Computed values

With r²SCAN, we obtain for an O atom (bonded to 3 In and 1 Ga; 2.77 Å from the defect) at an O vacancy holding one H (charge +1; as H on metal; the missing O was bonded to 1 In, 1 Ga and 1 Zn; nearest metals Zn at 1.8 Å, In at 2.0 Å, Ga at 2.5 Å, Ga at 3.3 Å and In at 3.7 Å) in a-InGaZnO4 (cooling rate 3 K/ps) (remark: not checked against measurements; a learned potential made the glass; without the cell's charged background, about 0.2 eV higher per unit of positive charge; with the core hole its sign may differ) an O 1s BE shift (initial state only) vs. mean O BE of the defect-free film of 0.21 eV and an initial-state contribution to the O 1s binding energy shift, referenced to the same atom with no defect present of 0.15 eV.

With r²SCAN, we obtain for an O atom (bonded to 1 In and 3 Ga; 3.03 Å from the defect) at an O vacancy holding one H (charge +1; as H on metal; the missing O was bonded to 1 In and 2 Ga; nearest metals Ga at 2.1 Å, In at 2.5 Å, Ga at 2.6 Å, Ga at 3.2 Å and Ga at 3.4 Å) in amorphous In-Ga-Zn oxide (In:Ga:Zn = 1:4:1) (remark: not checked against measurements; a learned potential made the glass; without the cell's charged background, about 0.2 eV higher per unit of positive charge; with the core hole its sign may differ) an O 1s BE shift (initial state only) vs. mean O BE of the defect-free film of 0.60 eV and an initial-state contribution to the O 1s binding energy shift, referenced to the same atom with no defect present of 0.10 eV.

With r²SCAN, we obtain for an O atom (neighbours Ga at 1.91 Å (which has 4 O), Ga at 1.93 Å (5 O), Ga at 2.24 Å (5 O), Ga at 2.27 Å (5 O); 1.55 Å from the defect) at an O vacancy (charge +2; the missing O was bonded to 3 Ga; nearest metals Ga at 1.7 Å, Ga at 2.0 Å, Ga at 2.8 Å, Ga at 3.3 Å and Ga at 3.3 Å) in non-crystalline Ga2O3 (remark: not checked against measurements; a learned potential made the glass; includes a lasting rearrangement of the glass; without the cell's charged background, about 0.2 eV higher per unit of positive charge; with the core hole its sign may differ) an O 1s BE shift (initial state only) vs. mean O BE of the defect-free film of 0.44 eV and an initial-state contribution to the O 1s binding energy shift, referenced to the same atom with no defect present of 0.63 eV.

With r²SCAN, we obtain for an O atom (bonded to 4 In; 3.74 Å from the defect) at interstitial H (charge -1; as H on metal; nearest metals In at 1.8 Å, Zn at 1.9 Å, Ga at 2.3 Å, In at 2.6 Å and In at 3.5 Å) in amorphous In-Ga-Zn oxide (In:Ga:Zn = 2:3:1) (remark: not checked against measurements; a learned potential made the glass; usually not the lowest form at this charge; includes a lasting rearrangement of the glass; without the cell's charged background, about 0.2 eV higher per unit of positive charge; with the core hole its sign may differ) an O 1s BE shift (initial state only) vs. mean O BE of the defect-free film of 0.11 eV and an initial-state contribution to the O 1s binding energy shift, referenced to the same atom with no defect present of -0.11 eV.

Calculations on an O atom (bonded to 1 In and 3 Zn; 2.65 Å from the defect) at an O vacancy with one H 2.9 Å away (charge -1; as H on metal; the missing O was bonded to 4 Zn; the metals nearest to the vacant site are Zn at 1.5 Å, Zn at 1.6 Å, Zn at 1.8 Å, Zn at 2.3 Å and Zn at 3.2 Å) in amorphous In-Zn-O with In:Zn = 1:2 with r²SCAN (remark: not checked against measurements; a learned potential made the glass; it may ionize in a larger cell; metals trap two of the electrons, and in HSE06 such forms are almost never as stable as charge +1; without the cell's charged background, about 0.2 eV higher per unit of positive charge; with the core hole its sign may differ) yield an O 1s BE shift (initial state only) vs. mean O BE of the defect-free film of -0.24 eV and an initial-state contribution to the O 1s binding energy shift, referenced to the same atom with no defect present of -0.12 eV.

Calculations on an O atom (bonded to 1 In and 2 Ga; 2.58 Å from the defect) at an O vacancy with one H 2.3 Å away (charge -1; as H on metal; the missing O was bonded to 1 In, 2 Ga and 1 Zn; the metals nearest to the vacant site are Ga at 1.6 Å, In at 1.7 Å, Ga at 2.5 Å, Zn at 2.6 Å and In at 3.7 Å) in amorphous mixed oxide of indium, gallium and zinc in the atomic proportions 1:2:1 with r²SCAN (remark: not checked against measurements; a learned potential made the glass; metals trap two of the electrons, and in HSE06 such forms are almost never as stable as charge +1; without the cell's charged background, about 0.2 eV higher per unit of positive charge; with the core hole its sign may differ) yield an O 1s BE shift (initial state only) vs. mean O BE of the defect-free film of -0.06 eV and an initial-state contribution to the O 1s binding energy shift, referenced to the same atom with no defect present of 0.13 eV.

With r²SCAN, we obtain for an O atom (bonded to 1 In and 2 Ga; 2.53 Å from the defect) at an O vacancy holding one H (charge -1; as H on metal; the missing O was bonded to 1 In and 2 Ga; nearest metals Ga at 1.7 Å, Ga at 1.9 Å, In at 2.2 Å, In at 3.2 Å and Ga at 3.5 Å) in amorphous In-Ga-O with In:Ga = 1:2 (remark: not checked against measurements; a learned potential made the glass; the structure isn't a minimum in HSE06; metals trap two of the electrons, and in HSE06 such forms are almost never as stable as charge +1; without the cell's charged background, about 0.2 eV higher per unit of positive charge; with the core hole its sign may differ) an O 1s BE shift (initial state only) vs. mean O BE of the defect-free film of -0.08 eV and an initial-state contribution to the O 1s binding energy shift, referenced to the same atom with no defect present of 0.12 eV.

With r²SCAN, we obtain for an O atom (neighbours In at 2.09 Å (which has 5 O), In at 2.10 Å (5 O), In at 2.23 Å (6 O); 2.7 Å from the defect) at an O vacancy holding one H (charge +1; as H on metal; the missing O was bonded to 2 In and 1 Ga; nearest metals Ga at 2.0 Å, In at 2.1 Å, In at 2.2 Å, In at 3.4 Å and In at 3.6 Å) in amorphous In-Ga oxide (In:Ga = 2:1) (remark: not checked against measurements; a learned potential made the glass; includes a lasting rearrangement of the glass; without the cell's charged background, about 0.2 eV higher per unit of positive charge; with the core hole its sign may differ) an O 1s BE shift (initial state only) vs. mean O BE of the defect-free film of -0.10 eV and an initial-state contribution to the O 1s binding energy shift, referenced to the same atom with no defect present of -0.69 eV.

With r²SCAN, we obtain for an O atom (bonded to 2 In, 1 Ga and 1 Zn; 3.97 Å from the defect) at interstitial H (charge -1; as a hydroxyl; nearest metals Ga at 2.5 Å, Ga at 2.6 Å, Ga at 2.6 Å, In at 2.8 Å and In at 2.8 Å) in amorphous mixed oxide of indium, gallium and zinc in the atomic proportions 3:2:1 (remark: not checked against measurements; a learned potential made the glass; it may ionize in a larger cell; metals trap two of the electrons, and in HSE06 such forms are almost never as stable as charge +1; includes a lasting rearrangement of the glass; without the cell's charged background, about 0.2 eV higher per unit of positive charge; with the core hole its sign may differ) an O 1s BE shift (initial state only) vs. mean O BE of the defect-free film of 0.20 eV and an initial-state contribution to the O 1s binding energy shift, referenced to the same atom with no defect present of 0.22 eV.

With r²SCAN, we obtain for an O atom (bonded to 2 Ga and 2 Zn; 3.75 Å from the defect) at interstitial H (charge -1; as a hydroxyl; nearest metals Zn at 2.4 Å, Zn at 2.5 Å, Ga at 2.6 Å, Zn at 2.7 Å and Ga at 3.2 Å) in amorphous Ga-Zn oxide (Ga:Zn = 1:2) (remark: not checked against measurements; a learned potential made the glass; the structure isn't a minimum in HSE06; metals trap two of the electrons, and in HSE06 such forms are almost never as stable as charge +1; includes a lasting rearrangement of the glass; without the cell's charged background, about 0.2 eV higher per unit of positive charge; with the core hole its sign may differ) an O 1s BE shift (initial state only) vs. mean O BE of the defect-free film of 0.43 eV and an initial-state contribution to the O 1s binding energy shift, referenced to the same atom with no defect present of 0.31 eV.

With r²SCAN, we obtain for an O atom (bonded to 1 In and 3 Zn; 3.39 Å from the defect) at interstitial H (charge -1; as H on metal; nearest metals Zn at 1.7 Å, Zn at 1.7 Å, Zn at 2.6 Å, In at 2.6 Å and In at 3.3 Å) in amorphous In-Zn oxide (In:Zn = 1:5) (remark: not checked against measurements; a learned potential made the glass; usually not the lowest form at this charge; without the cell's charged background, about 0.2 eV higher per unit of positive charge; with the core hole its sign may differ) an O 1s BE shift (initial state only) vs. mean O BE of the defect-free film of 0.55 eV and an initial-state contribution to the O 1s binding energy shift, referenced to the same atom with no defect present of 0.19 eV.

Calculations on an O atom (bonded to 1 In, 1 Ga and 2 Zn; 2.90 Å from the defect) at an O vacancy holding one H (charge +1; as H on metal; the missing O was bonded to 1 Ga and 3 Zn; nearest metals Ga at 1.7 Å, Zn at 2.0 Å, Zn at 2.1 Å, Zn at 2.6 Å and Zn at 3.4 Å) in amorphous mixed oxide of indium, gallium and zinc in the atomic proportions 1:3:6 with r²SCAN (remark: not checked against measurements; a learned potential made the glass; without the cell's charged background, about 0.2 eV higher per unit of positive charge; with the core hole its sign may differ) yield an O 1s BE shift (initial state only) vs. mean O BE of the defect-free film of 0.18 eV and an initial-state contribution to the O 1s binding energy shift, referenced to the same atom with no defect present of 0.09 eV.

Calculations on an O atom (bonded to 4 In; 3.11 Å from the defect) at an O vacancy (charge 0; the missing O was bonded to 4 In; nearest metals In at 1.9 Å, In at 2.1 Å, In at 2.3 Å, In at 2.8 Å and In at 3.9 Å) in non-crystalline In2O3 with r²SCAN (remark: not checked against measurements; a learned potential made the glass; the structure isn't a minimum in HSE06; it may ionize in a larger cell; with the core hole its sign may differ) yield an O 1s BE shift (initial state only) vs. mean O BE of the defect-free film of -0.18 eV and an initial-state contribution to the O 1s binding energy shift, referenced to the same atom with no defect present of 0.15 eV.

Calculations on an O atom (bonded to 1 In and 2 Ga; 3.66 Å from the defect) at interstitial H (charge +1; as a hydroxyl; nearest metals Ga at 2.3 Å, Ga at 2.5 Å, Ga at 2.6 Å, Ga at 3.0 Å and Ga at 3.2 Å) in amorphous In-Ga-O with In:Ga = 1:5 with r²SCAN (remark: not checked against measurements; a learned potential made the glass; without the cell's charged background, about 0.2 eV higher per unit of positive charge; with the core hole its sign may differ) yield an O 1s BE shift (initial state only) vs. mean O BE of the defect-free film of -0.29 eV and an initial-state contribution to the O 1s binding energy shift, referenced to the same atom with no defect present of 0.04 eV.

Calculations on an O atom (bonded to 4 In; 2.71 Å from the defect) at an O vacancy (charge +2; the missing O was bonded to 3 In; nearest metals In at 2.4 Å, In at 2.5 Å, Zn at 2.8 Å, In at 3.2 Å and In at 3.4 Å) in amorphous In-Zn oxide (In:Zn = 2:1) with r²SCAN (remark: not checked against measurements; a learned potential made the glass; without the cell's charged background, about 0.2 eV higher per unit of positive charge; with the core hole its sign may differ) yield an O 1s BE shift (initial state only) vs. mean O BE of the defect-free film of 0.62 eV and an initial-state contribution to the O 1s binding energy shift, referenced to the same atom with no defect present of 0.29 eV.

Calculations on an O atom (bonded to 2 In and 1 Ga; 2.86 Å from the defect) at an O vacancy (charge +2; the missing O was bonded to 2 In and 1 Ga; nearest metals Ga at 2.3 Å, In at 2.5 Å, In at 2.5 Å, Ga at 2.6 Å and In at 2.9 Å) in amorphous In-Ga-O with In:Ga = 3:1 with r²SCAN (remark: not checked against measurements; a learned potential made the glass; without the cell's charged background, about 0.2 eV higher per unit of positive charge; with the core hole its sign may differ) yield an O 1s BE shift (initial state only) vs. mean O BE of the defect-free film of 0.66 eV and an initial-state contribution to the O 1s binding energy shift, referenced to the same atom with no defect present of 0.59 eV.

Calculations on an O atom (bonded to 2 In, 1 Ga and 1 Zn; 3.56 Å from the defect) at an O vacancy with one H 2.8 Å away (charge -1; as H on metal; the missing O was bonded to 3 In; the metals nearest to the vacant site are In at 1.6 Å, In at 1.8 Å, In at 2.3 Å, In at 3.2 Å and Ga at 3.6 Å) in amorphous mixed oxide of indium, gallium and zinc in the atomic proportions 3:1:1 with r²SCAN (remark: not checked against measurements; a learned potential made the glass; it may ionize in a larger cell; metals trap two of the electrons, and in HSE06 such forms are almost never as stable as charge +1; without the cell's charged background, about 0.2 eV higher per unit of positive charge; with the core hole its sign may differ) yield an O 1s BE shift (initial state only) vs. mean O BE of the defect-free film of 0.27 eV and an initial-state contribution to the O 1s binding energy shift, referenced to the same atom with no defect present of -0.16 eV.

With r²SCAN, we obtain for an O atom (bonded to 2 Ga and 1 Zn; 3.77 Å from the defect) at an O vacancy (charge +2; the missing O was bonded to 2 Ga and 1 Zn; nearest metals Ga at 1.9 Å, Ga at 2.0 Å, Zn at 2.0 Å, Zn at 3.2 Å and Ga at 3.3 Å) in amorphous Ga-Zn-O with Ga:Zn = 2:1 (remark: not checked against measurements; a learned potential made the glass; includes a lasting rearrangement of the glass; without the cell's charged background, about 0.2 eV higher per unit of positive charge; with the core hole its sign may differ) an O 1s BE shift (initial state only) vs. mean O BE of the defect-free film of -0.01 eV and an initial-state contribution to the O 1s binding energy shift, referenced to the same atom with no defect present of -0.31 eV.

With r²SCAN, we obtain for an O atom (bonded to 2 Ga and 1 Zn; 3.37 Å from the defect) at interstitial H (charge +1; as a hydroxyl; nearest metals Zn at 2.4 Å, Zn at 2.6 Å, Zn at 3.1 Å, Ga at 3.1 Å and Zn at 3.1 Å) in amorphous Ga-Zn oxide (Ga:Zn = 1:5) (remark: not checked against measurements; a learned potential made the glass; without the cell's charged background, about 0.2 eV higher per unit of positive charge; with the core hole its sign may differ) an O 1s BE shift (initial state only) vs. mean O BE of the defect-free film of -0.17 eV and an initial-state contribution to the O 1s binding energy shift, referenced to the same atom with no defect present of 0.01 eV.

Calculations on an O atom (bonded to 2 In and 1 Ga; 3.41 Å from the defect) at interstitial H (charge -1; as a hydroxyl; nearest metals Ga at 2.3 Å, Ga at 2.6 Å, In at 2.6 Å, Ga at 2.7 Å and In at 2.7 Å) in amorphous In-Ga oxide (In:Ga = 1:1) with r²SCAN (remark: not checked against measurements; a learned potential made the glass; metals trap two of the electrons, and in HSE06 such forms are almost never as stable as charge +1; includes a lasting rearrangement of the glass; without the cell's charged background, about 0.2 eV higher per unit of positive charge; with the core hole its sign may differ) yield an O 1s BE shift (initial state only) vs. mean O BE of the defect-free film of 0.16 eV and an initial-state contribution to the O 1s binding energy shift, referenced to the same atom with no defect present of 0.15 eV.

With r²SCAN, we obtain for an O atom (bonded to 2 In and 2 Zn; 2.43 Å from the defect) at an O vacancy holding two H (charge 0; as two H on metals; the missing O was bonded to 4 Zn; nearest metals Zn at 1.9 Å, Zn at 1.9 Å, Zn at 1.9 Å, Zn at 2.2 Å and Ga at 3.5 Å) in amorphous In-Ga-Zn oxide (In:Ga:Zn = 5:1:6) (remark: not checked against measurements; a learned potential made the glass; with the core hole its sign may differ) an O 1s BE shift (initial state only) vs. mean O BE of the defect-free film of 0.03 eV and an initial-state contribution to the O 1s binding energy shift, referenced to the same atom with no defect present of -0.24 eV.

Calculations on an O atom (bonded to 1 Ga and 2 Zn; 3.62 Å from the defect) at interstitial H (charge -1; as a hydroxyl; nearest metals Ga at 2.4 Å, Zn at 2.5 Å, In at 2.6 Å, Zn at 2.8 Å and Zn at 2.8 Å) in amorphous mixed oxide of indium, gallium and zinc in the atomic proportions 1:3:2 with r²SCAN (remark: not checked against measurements; a learned potential made the glass; metals trap two of the electrons, and in HSE06 such forms are almost never as stable as charge +1; without the cell's charged background, about 0.2 eV higher per unit of positive charge; with the core hole its sign may differ) yield an O 1s BE shift (initial state only) vs. mean O BE of the defect-free film of 0.47 eV and an initial-state contribution to the O 1s binding energy shift, referenced to the same atom with no defect present of 0.18 eV.

Calculations on an O atom (bonded to 1 In and 3 Zn; 3.85 Å from the defect) at an O vacancy (charge 0; the missing O was bonded to 4 Zn; nearest metals Zn at 1.6 Å, Zn at 1.9 Å, Zn at 1.9 Å, Zn at 3.0 Å and In at 3.6 Å) in amorphous mixed oxide of indium, gallium and zinc in the atomic proportions 1:1:4 with r²SCAN (remark: not checked against measurements; a learned potential made the glass; with the core hole its sign may differ) yield an O 1s BE shift (initial state only) vs. mean O BE of the defect-free film of 0.04 eV and an initial-state contribution to the O 1s binding energy shift, referenced to the same atom with no defect present of -0.14 eV.

Calculations on an O atom (of a hydroxyl; neighbours Zn at 1.99 Å (which has 4 O), In at 2.35 Å (6 O), Zn at 2.42 Å (5 O); H at 0.968 Å; 0.97 Å from the defect) at interstitial H (charge -1; as a hydroxyl; nearest metals Zn at 2.4 Å, Zn at 2.7 Å, Zn at 2.7 Å, In at 2.8 Å and In at 2.9 Å) in amorphous In-Zn-O with In:Zn = 1:3 with r²SCAN (remark: not checked against measurements; a learned potential made the glass; it may ionize in a larger cell; metals trap two of the electrons, and in HSE06 such forms are almost never as stable as charge +1; includes a lasting rearrangement of the glass; without the cell's charged background, about 0.2 eV higher per unit of positive charge; with the core hole its sign may differ) yield an O 1s BE shift (initial state only) vs. mean O BE of the defect-free film of 0.32 eV and an initial-state contribution to the O 1s binding energy shift, referenced to the same atom with no defect present of 0.87 eV.